Calculated properties

* tetragonal Ti2GeSi3 (space group P4/mmm): PET-OMAD-S (machine-learned potential) ΔH_f -0.43 eV/atom